Task: estimate the G0W0 from r2SCAN result for ordered Ga0.5Al0.5Sb (space group R3m) (start: r²SCAN).
Answer: smallest direct quasiparticle gap from G0W0 on top of r2SCAN 1.20 eV and G₀W₀/r²SCAN gap difference Eg(direct) − Eg(fundamental) 0.00 eV